Simulation summary

With r²SCAN, we obtain for Li3Zn2Be2Al3S10 (space group Pna21) a calculated E_gap of 4.1 eV.
With r2SCANh, we obtain for AgInGa14O24 (space group P1) a ΔE_f of -1.9 eV per atom.
Calculations on Na2NiIrO6 (space group R3) with r2SCAN+U yield a mass of O2 liberated in step 1 per unit mass of starting material of 2.0 %.
With GGA-PBEsol, we obtain for WMo3N4 (space group P63mc) a ΔE_f of -0.6 eV per atom.
With r²SCAN, we obtain for the He interstitial in monoclinic calcium pyroniobate an E_b of one added He atom of -0.37 eV, a V(host + one He atom) − V(host) of 2.7 Å^3 and a M_tot(host cell + one He atom) − M_tot(host cell) of 0.00 μ_B.
Calculations on a (112) slab of AcCdSbSe (space group Pmmn) with r2SCAN+rVV10 yield an ionization potential (IP) of 4.2 eV.
Calculations on the (14-50) surface of Zn3TeO6 (space group R-3) with r²SCAN yield a specific surface energy of 1.0 J/m².
With r²SCAN, we obtain for D022 TaNi3 (space group I4/mmm) an incompressibility of 244 GPa.
With r²SCAN, we obtain for MgTa6O16 (space group Pm) a V/N of 12 Å³ per atom.
With r²SCAN, we obtain for a (01-12) slab of CuZnRhO3 (space group R3m) (remark: may be polar) a specific surface energy of 1.6 J/m².
Calculations on a (100) slab of Ti3VC3N (space group Pm-3m) with r²SCAN yield a specific surface energy of 1.6 J/m².
With r²SCAN, we obtain for HfTi7N8 (space group Fm-3m) a shear modulus of 194 GPa and an elastic modulus (E) of 477 GPa.